Computed values

According to r²SCAN, AgCu$_7$ in C2/m has a plasma energy ħω_p of 8.46 eV, a v$_F$,rms of 10.9 ×10⁵ m/s, a product of resistivity and mean free path of 7.67 ×10⁻¹⁶ Ω m², a lowest Drude plasma frequency of 8.04 eV, a largest principal plasma frequency of 8.75 eV and a resistivity × MFP along the best axis of 7.24 ×10⁻¹⁶ Ω m².
According to r2SCAN+U, FeTiO3 in Cc has an elastic stiffness C44 of 61.8 GPa, an elastic stiffness C55 of 63.8 GPa, an elastic stiffness C66 of 80.7 GPa, an elastic stiffness C15 of -26.4 GPa, an elastic stiffness C25 of 9.1 GPa and an elastic stiffness C35 of -6.6 GPa.
At the r2SCAN+rVV10 shifted to the HSE06 gap level, CdBaCs$_2$Cl$_6$ in Fm$\bar{3}$m shows a direct absorption edge (α = 10 μm⁻¹) of 6.52 eV, a direct contribution to the absorption coefficient at 589 nm of 0.00 per μm and a maximum theoretical PV efficiency for a 0.5-micrometer-thick absorber (direct absorption only) of 0.0 %.
At the r²SCAN level, Sr2LaMg in P4mm shows a magnetization M of 0.32 Bohr magnetons per atom.
At the r²SCAN level, Sc$_6$AsN$_2$S$_3$ in C2/m shows a Sc 3d contribution to N(E$_F$) in states per eV per Sc atom of 0.48, an As 4s contribution to N(E$_F$) in states per eV per As atom of 0.005, an As 4p contribution to N(E$_F$) in states per eV per As atom of 0.079, a N 2p contribution to N(E$_F$) in states per eV per N atom of 0.031 and a S 3p contribution to N(E$_F$) in states per eV per S atom of 0.051.
According to r²SCAN, Sn$_3$Pt$_4$YSr$_2$ in P$\bar{4}$m2 has a density of 9.71 g/cm^3.
According to r2SCAN+U, wolframite-type MnReO4 in P2/c has an elastic stiffness C11 of 182 GPa, an elastic stiffness C12 of 93.5 GPa, an elastic stiffness C13 of 95.7 GPa, an elastic stiffness C22 of 197 GPa, an elastic stiffness C23 of 86.8 GPa and an elastic stiffness C33 of 235 GPa.
According to r²SCAN, RhNb in P2/m has an E$_f$ of -0.43 eV/atom.
According to r²SCAN, Co$_3$TiSc$_2$ in Cmmm has an optical reflectivity R at 450 nm of 56 %, an optical reflectivity R at 550 nm of 51 %, an optical reflectivity R at 633 nm of 47 % and an optical reflectivity R at 650 nm of 46 %.
According to r²SCAN, GaMgY in P6$_3$/mmc has an interband ε$_2$ at 3 eV of 21 and an interband ε$_2$ at 5 eV of 6.8.
At the r2SCAN+SOC level, Zn$_2$Ni$_9$Co in P4/mmm shows a μ$_{orb}$ of Co (spins ∥ c) of 0.073 Bohr magnetons and a Co orbital magnetic moment (spin quantization axis along a) of 0.069 Bohr magnetons.
At the r²SCAN level, HfTaMn4 in P-3m1 shows an absolute value of the nuclear quadrupole coupling constant of tantalum of 487 MHz and a highest Ta NQR frequency of 99.1 MHz.
According to r²SCAN, ErPa4O10 in I4/m, tetragonal has a Pa site magnetic moment without 4f moments of 0.57 Bohr magnetons.
At the r²SCAN level, Sn$_6$Ga$_2$Ba in P4/mmm shows an energy width ΔE of the hyperbolic window of 0.00 eV and an absorptive part ε$_2$ of the interband dielectric function averaged from 800 to 2500 nm of 77.
According to r²SCAN, InCuPd$_4$ in C2/m has a plasma energy ħω_p of 5.96 eV, a v$_F$,rms of 7.57 ×10⁵ m/s, a product of resistivity and mean free path of 10.8 ×10⁻¹⁶ Ω m², a lowest Drude plasma frequency of 5.72 eV, a largest principal plasma frequency of 6.11 eV and a resistivity × MFP along the best axis of 9.89 ×10⁻¹⁶ Ω m².
According to r2SCAN+rVV10 shifted to the HSE06 gap, CrSe$_2$ in R3m has a calculated onset–gap separation (E$_{onset}$ − E$_{gap}$) of 0.37 eV, a direct absorption edge (α = 10 μm⁻¹) of 0.76 eV, a direct contribution to the absorption coefficient at 589 nm of 21 per μm and a maximum theoretical PV efficiency for a 0.5-micrometer-thick absorber (direct absorption only) of 6.1 %.